Simulation summary

Bi2Te3-type In2Te3 in R-3m, +6.75% shear strain between [1-100] and [11-20]
functional: r2SCAN+D3(BJ)
calculated band-gap energy: 0.0 eV
observed: unstrained In2Te3 (F-43m): band gap = 1.0 eV (298 K)

Hf3GeO in Cmcm, +2.4% uniaxial strain along [100], other dimensions held
functional: mBEEF
density of states within about 0.2 eV of the Fermi energy: 0.306 states/eV per atom

tetragonal Ge2NiPd2Ti in #115
functional: GGA-PBEsol
volume per atom: 15 A^3/atom

HfTiS4 in P-3m1
functional: HSE06+D3(BJ)
electron band mass: 0.97 m_e

monoclinic As2GaIn3Sb2 in #6
functional: r²SCAN
density of states within about 0.2 eV of the Fermi energy: 0.050 states/eV per atom

rhombohedral Pt3SSeTl2 in #160
functional: GGA-PBEsol
enthalpy of formation: -0.2 eV per atom

orthorhombic Ag4Pd3Sr2 in #69
functional: LDA
remark: doubtful: it includes the strain energy of another functional's geometry
enthalpy of formation: -0.4 eV per atom

monoclinic Br2ISi in #12
functional: rev-vdW-DF2
electron band mass: 0.98 m_e